Computed values

barium titanium niobium oxide Ba2TiNbO6 [Cmmm, No. 65], N on the O site (next to 2 Ti), 1 in 18; r²SCAN; length of lattice vector a 8.102 Å; b lattice parameter 8.099 Å; unit-cell parameter c 4.076 Å; ⟨d⟩ from the doped site to its 2 NNs 1.907 Å; relative change in volume per atom 0.636 %
ZnPb intermetallic [Pm-3m, No. 221]; GGA-PBE; length of lattice vector a 3.660 Å
SnSi3 [R3m]; GGA-PBE; length of lattice vector a 4.072 Å; unit-cell parameter c 20.06 Å; ρ 3.511 g/cm^3; mean NN distance 2.431 Å; minimum pair distance r_min (H atoms omitted) 2.358 Å
NaTl-type LiZn [Fd-3m, No. 227]; GGA-PBEsol; length of lattice vector a 6.070 Å; ρ 4.296 g/cm^3; mean NN distance 2.628 Å; shortest interatomic contact 2.628 Å [observed: a = 6.21 Å (NaTl type)]
magnesium titanium oxide MgTiO3, As on the O site in a sheet, 1 in 18; GGA-PBEsol; length of lattice vector a 5.165 Å; z_max − z_min of the atomic positions 3.929 Å; ⟨d⟩ from the doped site to its 3 NNs 2.725 Å; per-atom area change ΔA/A_0 0.811 %
Au2Ag intermetallic [P-3m1, No. 164]; r²SCAN; length of lattice vector a 2.893 Å; unit-cell parameter c 7.224 Å; ρ 15.92 g/cm^3; mean NN distance 2.893 Å; shortest interatomic contact 2.893 Å
Ni [Fm-3m, No. 225], substitutional Cu impurity, 1 in 27; GGA-PBEsol; length of lattice vector a 3.467 Å; ⟨d⟩ from the doped site to its 12 NNs 2.461 Å; relative change in volume per atom 0.319 %
Cu2ZnHfSe4 [I-4], Ga substituting for Zn, 1 in 4; GGA-PBEsol; length of lattice vector a 5.615 Å; unit-cell parameter c 11.45 Å; ⟨d⟩ from the doped site to its 4 NNs 2.521 Å; relative change in volume per atom 0.612 %